Computed values

Task: estimate the r²SCAN result for the (112̄0) facet of AgCrTe₂ (space group R3̄m) (3.9 Å film).
Answer: work function 5.2 eV

Q: What does HISS give for the (100) facet of LaCu₂GaSn (space group P4/nmm) (4.4 Å film) (remark: doubtful: the cells may differ in a second way, such as a distortion that only some of them made, so their differences needn't come from the stated change)?
A: The work function is 4.2 eV.

Task: estimate the vdW-DF-C09 result for a slab model of the (010) surface of Ge₃O₄ (about 12 Å thick, with Se for the outermost O) (remark: doubtful).
Answer: work function 4.9 eV

Q: What does HSE12s give for the (110) facet of WPd₂Ag (space group P4/mmm) (7.9 Å film)?
A: The work function is 4.3 eV.